Computed values

LDA gives TiTaCo6 (P4/mmm) a density of states within about 0.4 eV of the Fermi level of 1.176 states/eV per atom.
PBE gives Ta3Nb3C2N4 (No. 5) a density of states within about 0.4 eV of the Fermi level of 0.242 states/eV per atom and an energy of mixing from TaNbN2 and TaNbC2 in the C2 structure of -53.02 meV/atom.
PBEsol gives a neutral Cu-on-Te antisite defect in CuBiOTe (No. 129) (32 atoms per supercell) a density of states within about 0.4 eV of the Fermi level of 0.221 states/eV per atom.
optB88-vdW gives YTiGe (No. 129) a density of states within about 0.4 eV of the Fermi level of 1.053 states/eV per atom.
r2SCAN predicts that Pt-site Ag in Mo6IrPt (No. 200) (sublattice concentration 1/4) has a density of states within about 0.4 eV of the Fermi level of 0.997 states/eV per atom.
PBE gives a neutral Ta-on-Nb antisite defect (site 2 of 2) in TaNb3N4 (No. 187) (32 atoms per supercell) a density of states within about 0.4 eV of the Fermi level of 0.192 states/eV per atom.
PBEsol gives TiRuO4 (No. 113) a density of states within about 0.4 eV of the Fermi level of 0.492 states/eV per atom.
PBEsol predicts that Al-site Ge (8-fold site) in TiCo2Al2 (No. 107) (doped with 10% germanium) has a density of states within about 0.4 eV of the Fermi level of 0.789 states/eV per atom.
PBEsol gives a neutral B vacancy defect in FeNiB (No. 46) (24 atoms per supercell) a density of states within about 0.4 eV of the Fermi level of 0.832 states/eV per atom, a spin polarisation near the Fermi level of -41.11 %, a net spin moment of the cell of 18.47 μB and a largest spin moment on one atom of 2.133 μB.
r2SCAN predicts that a neutral native N interstitial in TaNbN2 (No. 51) (32 atoms per supercell) has a density of states within about 0.4 eV of the Fermi level of 0.217 states/eV per atom.
r2SCAN gives CuGaAl (No. 216) a density of states within about 0.4 eV of the Fermi level of 0.262 states/eV per atom.
PBEsol predicts that a neutral In vacancy in InAl5 (C2/m) (36-atom cell) has a density of states within about 0.4 eV of the Fermi level of 0.423 states/eV per atom.
LAK gives 1T-NiTe2 (No. 164) a density of states within about 0.4 eV of the Fermi level of 0.468 states/eV per atom.
PBEsol predicts that a neutral interstitial O atom in Pt2Al3 (No. 164) (-0.8% biaxial strain in the (0001) plane, 30-atom supercell) has a density of states within about 0.4 eV of the Fermi level of 0.207 states/eV per atom.
PBE+D3(BJ) predicts that 1T-TaSe2 ((0001) biaxial strain, ε_∥ = -3%) has a density of states within about 0.4 eV of the Fermi level of 0.455 states/eV per atom.
PBE gives Cd substituting for Ag (site 3 of 3) in Ag3Sb (Pmm2) (16.7% Cd) a density of states within about 0.4 eV of the Fermi level of 0.341 states/eV per atom.
r2SCAN gives a neutral Ni vacancy defect in NiAl3 (No. 65) (48 atoms per supercell) a density of states within about 0.4 eV of the Fermi level of 0.385 states/eV per atom.
GFN1-xTB (tight binding) gives a neutral Si-on-Ge antisite (site 4 of 5) in SnGe5Si2 (R3m) (32-atom cell) a density of states within about 0.4 eV of the Fermi level of 0.102 states/eV per atom.
AM05 predicts that CoCuGe2 (Pmn21) has a density of states within about 0.4 eV of the Fermi level of 0.431 states/eV per atom.
PBEsol predicts that rock-salt SnSb has a density of states within about 0.4 eV of the Fermi level of 0.468 states/eV per atom.
LAK predicts that Hf2Zr3Al (No. 155) has a density of states within about 0.4 eV of the Fermi level of 0.733 states/eV per atom.
PBE predicts that CaMnCoP2 (No. 119) has a density of states within about 0.4 eV of the Fermi level of 0.519 states/eV per atom.
PBE+D3(BJ) predicts that Sb substituting for S (site 2 of 4) in Mo3ReS8 (Imm2) (12.5% Sb) (remark: doubtful: the average over energy may be far from the value at the Fermi level itself, and can even change the other way) has a density of states within about 0.4 eV of the Fermi level of 0.044 states/eV per atom.
PBE gives a neutral O vacancy (site 2 of 3) in BaSrNb2O6 (P4/mmm) (30-atom cell) a density of states within about 0.4 eV of the Fermi level of 0.279 states/eV per atom.
PBE gives an isolated sheet of Hf2Sn2SeS3Te4 a density of states within about 0.4 eV of the Fermi level of 0.243 states/eV per atom and an energy of mixing from HfSnSe2Te2 and HfSnS2Te2 as such sheets of -1.707 meV/atom.
WC gives Zn-site Li in Mg5Zn (No. 10) (sublattice concentration 1/4) a density of states within about 0.4 eV of the Fermi level of 0.360 states/eV per atom.
PBEsol predicts that Mo-site Ta (next to 8 Mo) in WMo3 (No. 65) (doped with 3.7% tantalum) (remark: doubtful: the k-mesh, or the interpolation on it, may be too coarse) has a density of states within about 0.4 eV of the Fermi level of 0.550 states/eV per atom.
r²SCAN+SOC predicts that Nb3Sb (P42/mmc) (under -2.4% of biaxial strain in the (001) plane) has a density of states within about 0.4 eV of the Fermi level of 0.491 states/eV per atom.
revPBE gives In3AsSb2 (No. 156) (remark: doubtful) a density of states within about 0.4 eV of the Fermi level of 0.043 states/eV per atom.
PBE predicts that a neutral Sn vacancy defect in SnGe (No. 216) (32 atoms per supercell) has a density of states within about 0.4 eV of the Fermi level of 0.326 states/eV per atom.
r²SCAN+rVV10 predicts that a neutral C vacancy in Zr2CS MAX phase (P63/mmc) (32-atom cell) has a density of states within about 0.4 eV of the Fermi level of 0.320 states/eV per atom.
WC predicts that an isolated sheet of Fe2STe (remark: doubtful) has a density of states within about 0.4 eV of the Fermi level of 0.764 states/eV per atom.